| Compound | Space group | Case | Theory | Magnetization M [μB/atom] |
|---|---|---|---|---|
| Mn4AlIn3 | I4/mmm | - | DFT-PBEsol | 1.32 |
| MnFe2Co3 | P4/mmm, #123 | -2.4% (110) biaxial strain | DFT-r2SCAN | 2.33 |